First-principles data

formula & space group & case & functional & remark & shortest Zn-Se bond (at the Se core) [Å] & longest Zn-Se bond (at the Se core) [Å] & Se-Se bond length (at the Se core) [Å] \\
\hline
ZnSe & F$\bar{4}$3m & full 60° dislocation, Burgers vector 1/2⟨110⟩, line along ⟨110⟩, glide plane (111), core structure: glide set, with a 5/7 ring and a single period, dipole array with cores 20 Å apart & DFT (r2SCAN) & not checked against measurements & 2.38 & 2.61 & 2.43 \\